Cs3Pb2I2Cl5 (I4/mmm) by r2SCAN + SOC => spin-orbit-induced spin splitting in the valence band 0.00 meV, VB spin-splitting coefficient α 0.00 eV Å, conduction-band spin splitting Δc 0.00 meV, k-linear conduction-band spin-splitting coefficient 0.00 eV Å
Ba2Sn3O8 (C2/m) by r2SCAN + SOC => spin-orbit-induced spin splitting in the valence band 0.00 meV, VB spin-splitting coefficient α 0.00 eV Å, conduction-band spin splitting Δc 0.00 meV, k-linear conduction-band spin-splitting coefficient 0.00 eV Å
Tl3Al13S21 (Cm) by r2SCAN + SOC => spin-orbit-induced spin splitting in the valence band 2 meV, conduction-band spin splitting Δc 77 meV, k-linear conduction-band spin-splitting coefficient 0.44 eV Å
LiScNiGe (F-43m) by r2SCAN + SOC => spin-orbit-induced spin splitting in the valence band 5 meV, conduction-band spin splitting Δc 0.00 meV
BaSrCaWO6 (P222) by r2SCAN + SOC => spin-orbit-induced spin splitting in the valence band 0.00 meV, conduction-band spin splitting Δc 0.00 meV
MgCl2·H2O (Pnma) by r2SCAN + SOC => spin-orbit-induced spin splitting in the valence band 0.00 meV, VB spin-splitting coefficient α 0.00 eV Å, conduction-band spin splitting Δc 0.00 meV, k-linear conduction-band spin-splitting coefficient 0.00 eV Å
beta-NbO(PO4) (P21/c) by r2SCAN + SOC => spin-orbit-induced spin splitting in the valence band 0.00 meV, VB spin-splitting coefficient α 0.00 eV Å, conduction-band spin splitting Δc 0.00 meV, k-linear conduction-band spin-splitting coefficient 0.00 eV Å
AlH4 (P-31m) by r2SCAN + SOC => spin-orbit-induced spin splitting in the valence band 0.00 meV, VB spin-splitting coefficient α 0.00 eV Å, conduction-band spin splitting Δc 0.00 meV, k-linear conduction-band spin-splitting coefficient 0.00 eV Å